First-principles data

## Cu solute atom in the Σ9 (221)/[1-10] symmetric tilt GB of face-centred cubic Ir, 1 solute atom per 0.89 nm²
DFT (PBEsol) results
remark: the same calculation in r2SCAN missed its lab check
impurity segregation energy from substitutional solution in bulk iridium, energetically most favourable site (negative if bound): -0.22 eV